ScLa3Sr3Se8 (R-3m), V_Sr^×, periodic cell with 30 atoms
functional: r²SCAN
mean radial shift ⟨Δr⟩ of the defect's first neighbours (negative if inward): 0.070 Å
largest displacement of a host atom: 0.124 Å

Zn4CdSe4Te (I-4m2)
functional: PET-OMAD-S (machine-learned potential)
bulk modulus K: 57 GPa

TaZrCrC3 (0 1 0) surface (Imm2), slab thickness = 8.9 Å
functional: HSEsol
density of electronic states g(E) within roughly 0.2 eV on either side of the Fermi level: 0.166 states/eV per atom
spin polarization around the Fermi energy: 12.03 %
largest local magnetic moment (spin contribution): 2.612 Bohr magnetons

Li2SiSe3 (Cmc21)
functional: TASK
directionally averaged hole effective mass (harmonic mean): 1.144 m0